Formula	Symmetry	Functional	Lowest optical-branch frequency at the BZ center (negative for an imaginary mode) [cm^-1]
Fe6AlSi	P4/mmm	DFT (PBEsol)	162.5